Simulation summary

r2SCAN+U gives K2PuCl4F2 [P-1, #2] a magnetic moment of 0.4 Bohr magnetons per atom.